Calculated properties

At the DFT-PBE level, a 3C-carborundum(110) slab (H-capped slab of thickness 7.7 Å) shows an EA of 2.94 eV.

According to HSE06@PBE, a MgSe₂Zn(11-20) slab in P3m1, #156 (thickness t = 4.1 Å) has an EA of 3.05 eV.

At the DFT (LDA) level, an As₂BaZn₂(010) slab in Pnma, #62 (thickness t = 4.2 Å) shows an EA of 3.13 eV.

At the DFT-PBE level, a 2D sheet of HfSSe (biaxially strained in-plane by +2.4%) (remark: doubtful) shows an EA of 4.94 eV.

According to r2SCAN+rVV10, a 2D sheet of gallium monotelluride in R3m, #160 (thickness of 2 layers) (remark: doubtful) has an EA of 3.99 eV.

At the hybrid DFT (HSE06) level, the (010) surface of ScTaO4 in P-1 (15.3 Å film) shows an EA of 1.18 eV.

According to DFT-PBEsol, a rutile titanium(IV) oxide(110) slab (thickness t = 9.7 Å) has an EA of 6.00 eV. Measurements on TiO2 (rutile, P42/mnm) find an electron affinity of 3.9 eV (approximate).

According to DFT (LDA), a 2D sheet of MgO₂Pb in P4mm, #99 (thickness of 4 layers) (remark: doubtful) has an EA of 2.86 eV.

According to DFT-PBEsol, a (100) film of Al2O3 (about 12 Å thick) has an EA of 2.58 eV.

At the PBE+D3(BJ) level, a 2D sheet of S₄Se₂Zr₃ in C2/m, #12 (1-layer) shows an EA of 5.23 eV.

According to hybrid DFT (HSE06), a CrCsS₂(11-20) slab in R-3m, #166 (thickness t = 7.3 Å) has an EA of 2.23 eV.

At the r2SCAN+D3(BJ) level, a 2D sheet of In₂SSe in Pm, #6 (1-layer) shows an EA of 4.24 eV.

According to DFT (r2SCAN), the (110) surface of zinc-blende AlAs in F-43m (6.1 Å film) has an EA of 4.98 eV. Experimentally, AlAs (zincblende, F-43m) has an electron affinity of 3.5 eV (298 K).

According to DFT (r2SCAN), the (001) surface of SiGe in C2/c (4.8 Å film, hydrogen-capped) has an EA of 2.92 eV.

At the PBE+D3 level, a silver sesquioxide(010) slab in Fdd2, #43 (thickness t = 6.5 Å) shows an EA of 6.81 eV.

According to PBE+D3, a sheet of Bi2InSbTe6 in Pm (2 layers) (remark: doubtful) has an EA of 5.01 eV.